Q: What does r2SCAN+rVV10 give for TaWMn4AlSn (R3m)?
A: The maximum on-site magnetic moment is 3.34 μ_B, the Js is 1.01 T, the spin polarization ratio at the Fermi energy (absolute value) is 4 % and the ferromagnetic stabilization energy relative to the lowest competing magnetic order is 128 meV per magnetic atom.

Task: estimate the DFT (r2SCAN) result for the (11-20) surface of Ti5MnSb3 (P63/mcm).
Answer: WF 4.16 eV

Q: What does r2SCAN+rVV10 give for AgBSe2 (Pna21)?
A: The V/N is 19.1 A^3/atom.

Q: What does DFT (r2SCAN) give for YScO4 (P-1)?
A: The ρ is 4.70 g/cc, the energy relative to competing phases is 58 meV/atom and the atomization energy per atom is 6.42 eV/atom.

Q: What does DFT (r2SCAN) give for Cr2CN (C2/m)?
A: The ferromagnetic stabilization energy relative to the lowest competing magnetic order is -76 meV per magnetic atom.

Task: estimate the DFT (r2SCAN) result for ZnSiO3 (Cm).
Answer: total magnetic moment per atom 0.00 μ_B/atom

Task: estimate the r2SCAN+U result for Fe6In7AlO21 (P63/m).
Answer: V/N 11.7 A^3/atom

Task: estimate the r2SCAN+rVV10 result for LaHf3As4 (R-3m).
Answer: E_form -1.31 eV/atom

Task: estimate the DFT (r2SCAN) result for Mn2IrAl (Cmcm).
Answer: E_form -0.56 eV/atom

Task: estimate the r2SCAN+rVV10 result for HfC2O5 (P-1) (no spin).
Answer: computed band-gap energy 0.00 eV

Q: What does r2SCAN+rVV10 give for InSiPS2 (P21212)?
A: The E_form is -0.54 eV/atom.

Task: estimate the DFT (r2SCAN) result for CaAgTe2 (P21).
Answer: V/N 31.0 A^3/atom

Task: estimate the r2SCAN+U result for VCrGaO4 (Imma).
Answer: ρ 5.42 g/cc and energy relative to competing phases 12 meV/atom

Task: estimate the r2SCANh result for Cr2ReO6 (P42/mnm).
Answer: E_form -2.15 eV/atom

Q: What does DFT (r2SCAN) give for Mo3BN5 (P1)?
A: The total magnetic moment per atom is 0.01 μ_B/atom.

Q: What does DFT (r2SCAN) give for TiRhCu2O6 (P-1)?
A: The maximum on-site magnetic moment is 0.66 μ_B, the Js is 0.09 T, the spin polarization ratio at the Fermi energy (absolute value) is 47 % and the ferromagnetic stabilization energy relative to the lowest competing magnetic order is -33.4 meV per magnetic atom.